Relaxed structures from a DFT study of these cases:
- bis(cyclopentadienyl)dimethylhafnium adsorbed on a full inhibitor layer of pyridine (bound by pyridine → C5H4N* + ½ H2; 4.7 per nm²) on bare Cu(111)
- the reaction HfCp2Me2 → HfC11H13* + CH3* (HfCp2Me2 = bis(cyclopentadienyl)dimethylhafnium) at a full inhibitor layer of pyridine (bound by pyridine → C5H4N* + ½ H2; 4.7 per nm²) on bare Cu(111)
- the reaction [C5H4N]* + HfCp2Me2 → Me* + [C5H4N]Hf(C5H5)2Me* (HfCp2Me2 = bis(cyclopentadienyl)dimethylhafnium) at a full inhibitor layer of pyridine (bound by pyridine → C5H4N* + ½ H2; 4.7 per nm²) on bare Cu(111)
- bis(cyclopentadienyl)dimethylhafnium adsorbed on a full inhibitor layer of pyridine (bound by pyridine → C5H4N* + ½ H2; 4.7 per nm²), less one molecule per cell, on bare Cu(111)
- the reaction HfCp2Me2 → Hf(C5H5)2Me* + Me* (HfCp2Me2 = bis(cyclopentadienyl)dimethylhafnium) at a full inhibitor layer of pyridine (bound by pyridine → C5H4N* + ½ H2; 4.7 per nm²), less one molecule per cell, on bare Cu(111)
- the reaction [C5H4N]* + HfCp2Me2 → Me* + [C5H4N]Hf(C5H5)2Me* (HfCp2Me2 = bis(cyclopentadienyl)dimethylhafnium) at a full inhibitor layer of pyridine (bound by pyridine → C5H4N* + ½ H2; 4.7 per nm²), less one molecule per cell, on bare Cu(111)
- the reaction HfCp2Me2 → HfC11H13* + CH3* (HfCp2Me2 = bis(cyclopentadienyl)dimethylhafnium) at a full inhibitor layer of pyridine (bound by pyridine → C5H4N* + ½ H2; 4.7 per nm²), less one molecule per cell, on bare Cu(111)

They can include metastable forms and reference structures, such as a clean host or a free molecule. Learned potentials proposed many of the starting structures, and made any amorphous part.

A slab (C42Cu108H40HfN6), relaxed in r2SCAN+rVV10 with the first 54 atoms held:
197
Lattice="13.0813 0 0 -6.5407 11.3288 0 0 0 30" pbc="T T F"
Cu 2.907 0 6
Cu 7.267 0 6
Cu 11.628 0 6
Cu 0.727 1.259 6
Cu 5.087 1.259 6
Cu 9.448 1.259 6
Cu -1.454 2.518 6
Cu 2.907 2.518 6
Cu 7.267 2.518 6
Cu 0.727 3.776 6
Cu 5.087 3.776 6
Cu 9.448 3.776 6
Cu -1.454 5.035 6
Cu 2.907 5.035 6
Cu 7.267 5.035 6
Cu -3.634 6.294 6
Cu 0.727 6.294 6
Cu 5.087 6.294 6
Cu -1.454 7.553 6
Cu 2.907 7.553 6
Cu 7.267 7.553 6
Cu -3.634 8.811 6
Cu 0.727 8.811 6
Cu 5.087 8.811 6
Cu -5.814 10.07 6
Cu -1.453 10.07 6
Cu 2.907 10.07 6
Cu 1.454 0 8.056
Cu 5.814 0 8.056
Cu 10.174 0 8.056
Cu -0.727 1.259 8.056
Cu 3.634 1.259 8.056
Cu 7.994 1.259 8.056
Cu 1.454 2.518 8.056
Cu 5.814 2.518 8.056
Cu 10.174 2.518 8.056
Cu -0.727 3.776 8.056
Cu 3.634 3.776 8.056
Cu 7.994 3.776 8.056
Cu -2.907 5.035 8.056
Cu 1.454 5.035 8.056
Cu 5.814 5.035 8.056
Cu -0.727 6.294 8.056
Cu 3.634 6.294 8.056
Cu 7.994 6.294 8.056
Cu -2.907 7.553 8.056
Cu 1.454 7.553 8.056
Cu 5.814 7.553 8.056
Cu -5.087 8.811 8.056
Cu -0.727 8.811 8.056
Cu 3.634 8.811 8.056
Cu -2.907 10.07 8.056
Cu 1.454 10.07 8.056
Cu 5.814 10.07 8.056
Cu 10.896 3.767 10.037
Cu 8.698 7.542 10.045
Cu -0.001 0.02 10.104
Cu 8.716 0.016 10.146
Cu 2.176 1.25 10.057
Cu 6.544 1.234 10.071
Cu 10.901 1.246 10.148
Cu 8.735 2.501 10.106
Cu 2.19 3.757 10.14
Cu 6.52 3.773 10.134
Cu 0.014 5.014 10.103
Cu 4.365 4.998 10.091
Cu 8.698 5.024 10.123
Cu -2.217 6.303 10.091
Cu 2.164 6.276 10.075
Cu -0.009 7.547 10.05
Cu 4.375 7.557 10.091
Cu -2.166 8.812 10.121
Cu 2.167 8.809 10.078
Cu 6.532 8.792 10.141
Cu -4.394 10.061 10.073
Cu -0.013 10.057 10.139
Cu 4.381 10.065 10.116
Cu -2.16 11.314 10.116
Cu -0.004 2.514 10.157
Cu 4.37 2.481 10.17
Cu 6.519 6.273 10.156
Cu -1.493 5.065 12.027
Cu 7.283 2.473 12.053
Cu 9.483 3.807 12.114
Cu 2.88 5.102 12.112
Cu 0.686 6.331 12.129
Cu -1.446 7.52 12.137
Cu 2.893 7.574 12.053
Cu -3.666 8.821 12.053
Cu 0.736 8.769 12.127
Cu 2.902 10.027 12.093
Cu -5.796 10.098 12.137
Cu -3.631 11.272 12.055
Cu 11.679 0.036 12.182
Cu 5.175 1.183 12.228
Cu 9.43 1.166 12.243
Cu 0.784 1.27 12.194
Cu 2.928 2.391 12.16
Cu -1.462 2.613 12.157
Cu 5.062 3.657 12.244
Cu 0.697 3.884 12.216
Cu 7.222 4.916 12.209
Cu 5.024 6.279 12.154
Cu -3.642 6.364 12.151
Cu 7.311 7.537 12.175
Cu 5.094 8.733 12.206
Cu 0.737 11.278 12.211
Cu -1.539 9.973 12.267
C 1.804 2.139 13.834
C 10.374 3.13 13.797
C 4.034 5.615 13.791
C 8.236 6.713 13.819
C -0.033 7.459 13.8
C 6.21 0.257 13.863
C 5.599 10.683 13.946
N 4.496 4.347 14.044
N 9.808 1.91 14.065
N 1.142 3.318 14.078
N 7.636 5.505 14.073
N 5.529 9.322 14.059
H -1.049 7.46 14.23
H 0.442 8.381 14.157
N -1.194 10.497 14.156
H 0.514 6.632 14.277
H 7.203 1.947 14.662
H -1.913 4.92 14.682
H 3.137 7.363 14.68
H -3.896 8.408 14.712
H 2.734 0.44 14.76
C 6.586 1.085 14.903
C 2.207 1.371 14.939
C 10.75 3.938 14.884
C 3.525 6.365 14.869
C 8.729 7.445 14.912
H -0.642 1.176 15.042
C 12.381 0.096 15.111
H 5.711 7.619 15.205
C 5.736 8.702 15.225
H 1.503 10.015 15.211
C 9.639 1.484 15.314
C 0.877 3.722 15.319
C 4.465 3.836 15.278
C 7.534 5.029 15.312
H 9.187 0.508 15.419
H 4.799 2.81 15.373
H 7.068 4.055 15.416
H 0.368 4.675 15.418
C -1.762 10.418 15.353
H -2.536 9.662 15.471
C 1.921 1.782 16.233
C 10.567 3.502 16.189
C 3.546 5.86 16.16
C 8.615 6.962 16.208
H -0.067 8.098 16.246
C 1.578 9.595 16.207
C 6.154 0.902 16.254
C 6.007 10.792 16.333
C 10.006 2.25 16.413
C 1.236 2.973 16.432
C 4.03 4.571 16.369
C 8.002 5.731 16.416
C 5.97 9.404 16.395
C -1.464 11.259 16.43
C 0.756 8.579 16.746
H 6.144 1.803 16.857
H -2.23 4.136 17.023
H 3.177 6.462 16.984
H -4.084 7.538 17.046
H 2.227 1.173 17.078
H 3.278 10.722 17.113
H 4.332 0.022 17.213
H 12.721 0.051 17.23
C 2.5 9.981 17.21
H 6.12 8.868 17.324
H 9.854 1.865 17.414
H 0.997 3.336 17.425
H 4.044 4.126 17.357
H 7.896 5.309 17.408
H -1.761 8.551 17.935
Hf 0.235 10.627 18.042
C 1.175 8.328 18.077
H 7.679 2.324 18.382
C 2.261 9.185 18.355
C -1.533 9.294 18.709
H 0.731 7.618 18.756
H -2.454 9.867 18.874
C 7.327 1.542 19.036
H 5.11 1.836 19.042
H 2.803 9.24 19.287
C 5.973 1.285 19.389
H 9.204 0.517 19.631
H -1.344 8.739 19.637
C 8.13 0.591 19.695
C 5.953 0.189 20.273
C 0.738 11.07 20.45
H -1.466 11.073 20.711
H 1.047 10.235 21.061
